DFT results

Task: estimate the HLE17 result for a KNCO(11-20) slab in R3m, #160 (6.2 Å thick).
Answer: valence band maximum below the vacuum level 6.95 eV

Q: What does DFT (PBEsol) give for the (010) surface of Ag2CrGaF8 in Cmmm (11.4 Å film)?
A: The valence band maximum below the vacuum level is 6.03 eV.

Task: estimate the HISS result for a (10-11) film of AlP3 (around 10 Å in thickness) (remark: doubtful: this k-mesh is coarse for a metal).
Answer: valence band maximum below the vacuum level 5.15 eV

Task: estimate the HSE06 hybrid DFT result for a (010) film of BiSb3Te6 (about 8 Å thick (on the ordered crystal's own axes), with Se for the outermost Te).
Answer: valence band maximum below the vacuum level 5.23 eV

Q: What does r2SCAN meta-GGA give for a CuHg2InSe4(010) slab in Cm, #8 (4.2 Å thick)?
A: The valence band maximum below the vacuum level is 5.33 eV.

Task: estimate the HSE06 hybrid DFT result for an orthorhombic perovskite scandium aluminate(100) slab (5.2 Å thick).
Answer: valence band maximum below the vacuum level 6.88 eV

Q: What does DFT (PBEsol) give for a CaZn2Bi2(10-11) slab in P-3m1, #164 (7.0 Å thick)?
A: The valence band maximum below the vacuum level is 4.29 eV.

Task: estimate the HSEsol result for a sheet of Mg2CoBr6 in P-31m (1 layer).
Answer: valence band maximum below the vacuum level 7.91 eV

Task: estimate the DFT (PBEsol) result for a MgAg2GeO4(100) slab in I-4, #82 (5.0 Å thick).
Answer: valence band maximum below the vacuum level 5.55 eV

Task: estimate the HSEsol result for the (010) surface of Ca2SnSe4 in Pbam (17.5 Å film).
Answer: valence band maximum below the vacuum level 5.65 eV

Task: estimate the r2SCAN+D3(BJ) result for a sheet of boron monoselenide (BSe) in Fmm2, #42 (thickness of 3 layers).
Answer: valence band maximum below the vacuum level 5.44 eV

Task: estimate the HISS+SOC result for an InAlAsSb(11-20) slab in P3m1, #156 (4.3 Å thick).
Answer: valence band maximum below the vacuum level 5.85 eV

Task: estimate the DFT (PBEsol) result for an InGa4AsSb4(11-20) slab in R3m, #160 (6.5 Å thick).
Answer: valence band maximum below the vacuum level 4.71 eV

Task: estimate the HISS result for a CsNaPH(11-20) slab in P3m1, #156 (15.2 Å thick).
Answer: valence band maximum below the vacuum level 3.38 eV

Task: estimate the HSE06 hybrid DFT result for the (001) surface of LaTaO4 in I41/a (11.5 Å film).
Answer: valence band maximum below the vacuum level 7.92 eV

Task: estimate the HISS result for a SrSn2Te3(11-20) slab in P-3m1, #164 (4.5 Å thick).
Answer: valence band maximum below the vacuum level 5.22 eV